First-principles data

r2SCAN+rVV10 run on VO2F (Cc) finished: shear modulus = 38 GPa, Young's modulus = 87 GPa